First-principles data

1. VSi2 (space group P6222), 0.2 at.% excess V: r2SCAN + dilute-defect thermodynamics (remark: this method missed its lab check on diffusion in compounds; a lower path may exist; uses lower magnetic states in which it wasn't relaxed) c-axis effective activation energy for diffusion mediated by V vacancies at 300 °C, E<sub>f</sub> + E<sub>m</sub> 8.23 eV, effective activation energy for diffusion along c via the Si antisite-vacancy pair at 300 °C (formation + migration) 13.28 eV